Simulation summary

[LAK on r2SCAN geometries] a-InGaZnO₄ cooled at a rate of 3 × 10¹² K/s, O atom (bonded to 1 In and 2 Ga; to 2 In and 2 Ga without the defect; 2.63 Å from the defect) at an O vacancy (charge +2; the missing O was bonded to 3 In; nearest metals In at 2.3 Å, In at 2.6 Å, In at 2.7 Å, Ga at 2.8 Å and Ga at 3.1 Å) (remark: such values missed their lab check; a learned potential made the glass): quadrupole coupling C_Q of ¹⁷O = 3.72 MHz
[DFT (r2SCAN)] amorphous multicomponent oxide with In, Ga and Zn cations in a mole ratio of 3:1:2, O atom (bonded to 3 In and 1 Zn at 2.08 to 2.26 Å), quenched sample no. 3, free of defects (remark: such values missed their lab check; a learned potential made the glass): quadrupole coupling C_Q of ¹⁷O = -2.75 MHz, field-gradient asymmetry η = 0.74
[LAK on r2SCAN geometries] amorphous multicomponent oxide with In, Ga and Zn cations in a mole ratio of 1:2:1, O atom (bonded to 3 In and 1 Ga; 3.17 Å from the defect) at interstitial H (charge -1; as H on metal; nearest metals Zn at 1.7 Å, In at 2.0 Å, In at 2.6 Å, Zn at 3.0 Å and Ga at 3.1 Å) (remark: such values missed their lab check; a learned potential made the glass; usually not the lowest form at this charge): quadrupole coupling C_Q of ¹⁷O = 2.03 MHz
[DFT (r2SCAN)] amorphous In₂O₃, O atom (bonded to 4 In at 2.10 to 2.31 Å), quenched sample no. 4, free of defects (remark: such values missed their lab check; a learned potential made the glass): quadrupole coupling C_Q of ¹⁷O = 1.09 MHz, field-gradient asymmetry η = 0.84
[LAK on r2SCAN geometries] a-GaZnO (Ga:Zn = 1:2), O atom (bonded to 3 Ga at 1.84 to 1.90 Å), quenched sample no. 2, free of defects (remark: such values missed their lab check; a learned potential made the glass): quadrupole coupling C_Q of ¹⁷O = 4.40 MHz
[DFT (r2SCAN)] amorphous In-Ga-Zn oxide (In:Ga:Zn = 4:2:3), O atom (bonded to 2 In, 1 Ga and 1 Zn; 3.04 Å from the defect) at an O vacancy holding one H (charge +1; as H on metal; the missing O was bonded to 3 In; nearest metals In at 2.0 Å, In at 2.5 Å, Zn at 2.8 Å, In at 2.9 Å and In at 3.3 Å) (remark: such values missed their lab check; a learned potential made the glass): quadrupole coupling C_Q of ¹⁷O = 2.79 MHz, field-gradient asymmetry η = 0.68
[LAK on r2SCAN geometries] amorphous multicomponent oxide with In, Ga and Zn cations in a mole ratio of 2:2:1, O atom (bonded to 1 In and 2 Ga; 3.00 Å from the defect) at interstitial H (charge -1; as H on metal; nearest metals In at 1.9 Å, In at 2.0 Å, Ga at 2.8 Å, Ga at 3.0 Å and In at 3.3 Å) (remark: such values missed their lab check; a learned potential made the glass; usually not the lowest form at this charge): quadrupole coupling C_Q of ¹⁷O = 4.85 MHz
[DFT (r2SCAN)] a-InZnO (In:Zn = 2:1), O atom (bonded to 4 In; 2.82 Å from the defect) at interstitial H (charge +1; as a hydroxyl; nearest metals Zn at 2.4 Å, In at 2.7 Å, In at 2.7 Å, Zn at 2.8 Å and In at 2.9 Å) (remark: such values missed their lab check; a learned potential made the glass; includes a lasting rearrangement of the glass): quadrupole coupling C_Q of ¹⁷O = 2.17 MHz, field-gradient asymmetry η = 0.33
[LAK on r2SCAN geometries] a-InZnO (In:Zn = 1:3), O atom (bonded to 1 In and 3 Zn; 2.86 Å from the defect) at interstitial H (charge -1; as H on metal; nearest metals Zn at 1.6 Å, Zn at 1.7 Å, In at 2.7 Å, Zn at 2.7 Å and In at 2.8 Å) (remark: such values missed their lab check; a learned potential made the glass; usually not the lowest form at this charge): quadrupole coupling C_Q of ¹⁷O = 1.38 MHz
[HSE06 on r2SCAN geometries] amorphous multicomponent oxide with In, Ga and Zn cations in a mole ratio of 5:1:3, O atom (bonded to 3 In and 1 Zn; 3.20 Å from the defect) at an O vacancy holding two H (charge +2; as one H on metal and a hydroxyl; the missing O was bonded to 2 In and 1 Zn; nearest metals In at 2.0 Å, In at 2.1 Å, Zn at 2.3 Å, In at 3.2 Å and Zn at 3.3 Å) (remark: such values missed their lab check; a learned potential made the glass): quadrupole coupling C_Q of ¹⁷O = 3.40 MHz
[DFT (r2SCAN)] amorphous multicomponent oxide with In, Ga and Zn cations in a mole ratio of 4:1:1, O atom (bonded to 2 In, 1 Ga and 1 Zn; 2.59 Å from the defect) at interstitial H (charge +1; as a hydroxyl; nearest metals Zn at 2.2 Å, Zn at 2.3 Å, In at 2.7 Å, In at 2.7 Å and In at 2.8 Å) (remark: such values missed their lab check; a learned potential made the glass; includes a lasting rearrangement of the glass): quadrupole coupling C_Q of ¹⁷O = 2.32 MHz, field-gradient asymmetry η = 0.57
[HSE06 on r2SCAN geometries] a-InGaO (In:Ga = 2:1), O atom (bonded to 1 In and 2 Ga; 3.76 Å from the defect) at interstitial H (charge -1; as a hydroxyl; nearest metals Ga at 2.4 Å, In at 2.6 Å, In at 2.6 Å, Ga at 2.8 Å and In at 2.9 Å) (remark: such values missed their lab check; a learned potential made the glass; metals trap two of the electrons, and in HSE06 such forms are almost never as stable as charge +1): quadrupole coupling C_Q of ¹⁷O = 5.58 MHz
[DFT (r2SCAN)] amorphous multicomponent oxide with In, Ga and Zn cations in a mole ratio of 1:1:2, O atom (bonded to 1 In, 1 Ga and 1 Zn; 3.91 Å from the defect) at an O vacancy (charge 0; the missing O was bonded to 1 In, 1 Ga and 1 Zn; nearest metals Ga at 1.4 Å, In at 1.8 Å, Zn at 2.4 Å, Zn at 3.2 Å and Zn at 3.3 Å) (remark: such values missed their lab check; a learned potential made the glass): quadrupole coupling C_Q of ¹⁷O = 5.38 MHz, field-gradient asymmetry η = 0.61